Computed values

- indium (Im-3m), (110) face, 5.4 Å slab: PBE electron work function 4.0 eV [experiment: In (I4/mmm): work function = 4.09 eV (polycrystal, photoelectric effect)]
- Nb2AsP (Imm2), (010) surface, 5.2 Å film: PBE mean density of states in a window of roughly ±0.2 eV centred on E<sub>F</sub> 0.942 states/eV per atom
- CaFeOS (P63mc), neutral S vacancy, 32-atom cell: PBEsol (remark: not the ground state) mean outward relaxation of the nearest neighbours around the defect -0.593 Å, largest host-atom relaxation distance 0.650 Å
- zinc-blende InSb (F-43m), Se substituting for Sb, 1 in 16: PBEsol (remark: doubtful) substitution energy -0.5 eV
- Ti<sub>2</sub>CN (R-3m), neutral vacant N site, 28 atoms per supercell, pure elements as reference: PBEsol E<sub>f</sub> 2.6 eV
- ordered In<sub>0.5</sub>Al<sub>0.5</sub>N (R-3m): PBEsol volume 10 Å3/atom
- Co<sub>2</sub>GaAs (cobalt gallium arsenide), slab cut parallel to the (001) plane, about 9 Å thick, orientation given in the ordered crystal's axes, with nickel in place of the outermost cobalt: PBE mean nearest-neighbor separation 2.353 Å, distance between the outermost atomic planes 7.998 Å, distance from a substituted site to the nearest host atom in the film 2.355 Å
- Mn-Pt compound Mn<sub>3</sub>Pt (P6<sub>3</sub>/mmc), (0001) face, 4.0 Å slab: r²SCAN (remark: doubtful) density of states at the Fermi level 1.312 states/eV per atom
- In<sub>2</sub>GaP<sub>2</sub>As (Imm2), (010) face, 6.1 Å slab: PBE (remark: doubtful: it includes the strain energy of another functional's geometry) surface energy 0.7 J/m^2
- hexagonal NiSe (P63/mmc), (10-10) surface, 15.8 Å film: BLYP mean density of states in a window of roughly ±0.2 eV centred on E<sub>F</sub> 0.881 states/eV per atom
- rh-indium oxide, Ge atom occupying an In lattice site, 1 of 12 replaced: r²SCAN unit-cell edge length a 5.494 Å, lattice constant c 14.53 Å, ⟨d⟩ from the doped site to its 6 NNs 1.974 Å, change in average atomic volume -1.271 %
- YSc6AlN8 (C2/m), neutral N vacancy (next to 1 Al, 4 Sc and 1 Y), 32-atom cell, from the pure elements: PBEsol (remark: doubtful: it includes the strain energy of another functional's geometry) E<sub>f</sub> 3.3 eV